First-principles data

LaScCu4 (P6/mmm), (10-10) surface, 14.6 Å film / rev-vdW-DF2 (remark: doubtful: it includes the strain energy of another functional's geometry) / γ_surf: 1.42 J/m²
GaAl3BAs5 (Imm2), (100) surface, 5.8 Å film / DFT-HSE06 (remark: doubtful: it includes the strain energy of another functional's geometry) / γ_surf: 0.85 J/m²
FeRh₄Si₂(0001) surface (R-3m, rhombohedral), 6.6 Å film / DFT-r2SCAN (remark: doubtful: it includes the strain energy of another functional's geometry) / γ_surf: 1.86 J/m²
Pt4CuGa (C2/m), (100) surface, 16.5 Å film / DFT-r2SCAN / γ_surf: 1.78 J/m²
vanadium aluminum carbide(11-20) surface (R3m, rhombohedral), 7.2 Å film / DFT-r2SCAN / γ_surf: 2.97 J/m²
Sc5Pd4Zn (P4/mmm), (110) surface, 4.6 Å film / DFT-HSE06 (remark: doubtful: it includes the strain energy of another functional's geometry) / γ_surf: 1.24 J/m²
PbNbF₆(110) surface (Fm-3m, cubic), 9.4 Å film / optPBE-vdW (remark: doubtful: it includes the strain energy of another functional's geometry) / γ_surf: 0.29 J/m²
Ti₂WAl(110) surface (Fm-3m, cubic), 11.1 Å film / AM05 (remark: doubtful: it includes the strain energy of another functional's geometry) / γ_surf: 2.49 J/m²
MgCdZnTe₃(010) surface (Imm2, orthorhombic), 6.7 Å film / HISS (remark: doubtful: it includes the strain energy of another functional's geometry) / γ_surf: 0.34 J/m²
Cu₂GeSeTe₂(010) surface (Imm2, orthorhombic), 12.3 Å film / PET-OMat-S (machine-learned potential) / γ_surf: 0.26 J/m²
In₄AlAs₂Sb₃(100) surface (Imm2, orthorhombic), 6.6 Å film / DFT-PBEsol / γ_surf: 0.53 J/m²
RhAu₈(001) surface (I4/mmm, tetragonal), 8.1 Å film / N12 (remark: doubtful: it includes the strain energy of another functional's geometry) / γ_surf: 1.16 J/m²
BaAgI₃(001) surface (C2/m, monoclinic), 15.2 Å film / MACE-MPA-0 (machine-learned potential) / γ_surf: 0.14 J/m²
PuRu₂Si₂(100) surface (I4/mmm, tetragonal), 6.1 Å film / DFT-PBEsol / γ_surf: 2.30 J/m²
magnesium boron nitride(110) surface (P4/mmm, tetragonal), 8.7 Å film / PET-MAD-S 1.6 (machine-learned potential) / γ_surf: 0.86 J/m²
Y₃AgZn₂(110) surface (P4/mmm, tetragonal), 7.5 Å film / PET-OMAD-S (machine-learned potential) / γ_surf: 1.01 J/m²
YRhPO(100) surface (P4/nmm, tetragonal), 5.9 Å film / MACE-MPA-0 (machine-learned potential) / γ_surf: 1.12 J/m²
HfPd4In3 (I4/mmm), (100) surface, 4.6 Å film / DFT-PBEsol / γ_surf: 1.14 J/m²
ZnMoF₆(11-20) surface (R-3, rhombohedral), 10.4 Å film / DFT-r2SCAN / γ_surf: 0.62 J/m²
molybdenum diarsenide(110) surface (C2/m, monoclinic), 9.1 Å film / DFT-PBEsol / γ_surf: 1.30 J/m²
HfNbPd (P4/nmm), (100) surface, 5.1 Å film / DFT (LDA) (remark: doubtful: it includes the strain energy of another functional's geometry) / γ_surf: 2.57 J/m²
TiTe (Pnma), (001) surface, 10.0 Å film / DFT-PBEsol / γ_surf: 1.11 J/m²
CaInN (P4/nmm), (110) surface, 10.2 Å film / DFT-r2SCAN / γ_surf: 0.49 J/m²
HfWO₄(110) surface (I4₁md, tetragonal), 9.6 Å film / PET-OMAD-S (machine-learned potential) / γ_surf: 1.29 J/m²